First-principles data

When Ca6Se8Zr (Fm-3m, no. 225) is calculated with DFT (r2SCAN), the static dielectric constant is 12.4.